Computed values

* aqueous cleavage of the Si-C bond of the corner unit SiH-CH₂ of the Si₄(CH₂)₆ cage, H-terminated at its other corners (cluster model of SiC), by OH⁻, 3 further explicit waters, etchant at 1 mol/L, an alternative to the lowest path found, direct path with no adduct: PBE0-D3(BJ)/SMD//B3LYP-D4 (remark: this method missed its lab check) activation free energy at 25 °C (largest rise from the reactants or any earlier minimum) 143.0 kJ mol⁻¹
* aqueous oxidation of the Si-P bond of SiH2(OH)-PH2 (a cluster model of phosphorus-doped silicon) by peracetic acid with HF, 3 further explicit waters, etchant at 1 mol/L, its parts already together, an alternative to the lowest path found, multistep oxidation: ωB97M-V/SMD//B3LYP-D4 (remark: this method missed its lab check; the vibrations don't confirm a saddle) activation free energy at 25 °C (largest rise from the reactants or any earlier minimum) 90.8 kJ mol⁻¹
* aqueous cleavage of the Si-Ge bond of Si(OH)2-Ge on an edge of a ten-atom cage cut from silicon and capped with H, as on a (100) face, with Si elsewhere (a cluster model of SiGe) by water, 3 further explicit waters, in pure water, associative path: ωB97M-V/SMD//B3LYP-D4 (remark: this method missed its lab check; ωB97M-V's barriers for Ge and SiGe are far above those from measured etch rates) activation free energy at 25 °C (largest rise from the reactants or any earlier minimum) 48.7 kJ mol⁻¹, lg(k/s⁻¹) per bond from Eyring theory in pure H2O at 25 °C 4.3
* oxidation of the Ge-Si bond in the SiGe cluster model Ge(OH)F₂-SiH₃ by aqueous peracetic acid, 3 further explicit waters, etchant at 1 mol/L, multistep oxidation: ωB97M-V/C-PCM//B3LYP-D4 (remark: this method missed its lab check; B3LYP-D4 and ωB97M-V disagree, so the saddle may be misplaced; ωB97M-V's barriers for Ge and SiGe are far above those from measured etch rates) overall free-energy barrier ΔG‡ (25 °C, largest climb from the reactants or any earlier minimum, even an off-pathway one) 64.2 kJ mol⁻¹, log₁₀(k_TST/s⁻¹) per bond (25 °C, [etchant] = 1 M) 1.5
* the aqueous cleavage of the Si-N bond of Si(NH2)F2-N(SiH3)2 (a cluster model of silicon nitride) by H3PO4 with H3O⁺, 3 further explicit waters, etchant at 1 mol/L, its parts already together, associative path: ωB97M-V/SMD//B3LYP-D4 (remark: this method missed its lab check; probably overstates the barrier, as another protonated group would leave first; ωB97M-V's Si-N barriers are far below those from measured etch rates) activation free energy at 25 °C (largest rise from the reactants or any earlier minimum) 32.4 kJ mol⁻¹, base-10 logarithm of the per-bond Eyring rate in s⁻¹ at 25 °C and a pre-associated etchant concentration of 1 mol L⁻¹ 7.1
* aqueous-phase Si–C bond cleavage by H2O in a Si(OSiH₃)₂(OH)-CH₃ cluster model of low-k organosilicate glass, 3 further explicit waters, in pure water, an alternative to the lowest path found, dissociative path: ωB97M-V/SMD//B3LYP-D4 (remark: this method missed its lab check; rough, as a constrained structure stands in for a saddle) activation free energy at 25 °C (largest rise from the reactants or any earlier minimum) 212.7 kJ mol⁻¹
* aqueous reaction of water with the Ta₂O₅ model cluster TaO(OH)₂-OTaO(OH)₂ that breaks the Ta–O bond, 4 further explicit waters, in pure water, hydrolysis: ωB97M-V/C-PCM//B3LYP-D4 (remark: this method missed its lab check; the metal has fewer neighbors than in many solids, so may react far more easily than its film; the metal may hold too few waters; ωB97M-V's barriers on metals are below measured ones; forms with a further bridge, which can be much lower, were left out) activation free energy at 25 °C (largest rise from the reactants or any earlier minimum) 84.0 kJ mol⁻¹, lg(k/s⁻¹) per bond from Eyring theory in pure H2O at 25 °C -1.9
* the aqueous cleavage of the Si-O bond of Si(OH)3-OH by H3PO4, no further explicit waters, etchant at 1 mol/L, associative path: LC-ωPBE-D3(BJ)/SMD//B3LYP-D4 (remark: this method missed its lab check) activation free energy at 25 °C (largest rise from the reactants or any earlier minimum) 56.3 kJ mol⁻¹, log₁₀(k_TST/s⁻¹) per bond (25 °C, [etchant] = 1 M) 2.9